1. SrSn2Se5 (space group P63/mcm): r2SCAN meta-GGA (remark: the magnetic order is undecided) maximum local magnetic moment 0.08 μ_B, saturation magnetization 0.01 T, magnitude of the spin polarisation of the Fermi-level density of states 42 %, FM stabilisation energy against the most favourable competing order 1 meV per magnetic atom
2. Cu2GeSb2S6 (space group P-42m): optB86b-vdW magnetic moment 0.0 μB per atom